Simulation summary

crystal, space group, case, theory, remark, result
Cu(111) with one in four surface atoms substituted by Pd, -, -, r2SCAN+rVV10, the added element's arrangement is assumed, E_vac − EF 4.99 eV
amorphous Al₂O₃ surface bearing 7.2 OH groups per nm², -, "reaction [C6H6N]* + MoOF4 → F* + [C6H6N]MoOF3 at a full inhibitor layer of aniline (bound by aniline + OH* → C6H6N* + H2O; 4.5 per nm²), 1.11 nm² surface unit cell, gas-phase pressure of 10 Pa", transition-state theory on rev-vdW-DF2//r2SCAN+rVV10, "not checked against measurements; from a constrained structure, not a true saddle; in the adsorbed product the ligand only bridges to the surface; one patch of a glass that a learned potential made; the slab has a lower form; the top may be a constrained point on the way into the layer; with estimated vibrations", log10(k_rev/s⁻¹) at 400 °C 7.9
tetragonal α-cristobalite SiO₂(101) slab covered by 2.4 OSi(CH3)3 and 2.4 OH per nm², -, "etch step (*O)Si(CH3)3 + HF(g) + HF(g) → *OH + HF(g) + SiF(CH3)3(g) (HF breaking the last Si-O back bond, with a second HF as the proton's relay), surface area of 1.63 nm² per cell", transition-state theory on HSE06-D3(BJ)//r2SCAN+rVV10, r2SCAN+rVV10 missed its lab check on barriers; a higher saddle may lie on the way, "log10 of the rate coefficient in s⁻¹ for crossing the activation barrier from the adsorbed state, 25 °C -14.0; log10 of the rate coefficient in s⁻¹ for crossing the activation barrier from the adsorbed state, 250 °C -2.8; log10 of the rate coefficient in s⁻¹ for crossing the activation barrier from the adsorbed state, 600 °C 3.2"
alpha-quartz GeO2, P3121, "interstitial H next to interstitial H, in its lowest form at each charge", DD-r2SCAN, the pair may not be bound; not checked against measurements, "P_min (q = +2, EF at VBM), lowest principal value of the elastic dipole tensor Pij (P > 0 for expansion) -2.8 eV; middle eigenvalue of the elastic dipole tensor, charge state +2, EF at the valence band maximum (positive for lattice expansion) -0.8 eV; most positive principal value of the elastic dipole tensor for charge state +2, Fermi level pinned at the VBM (positive for an expansive defect) 3.3 eV"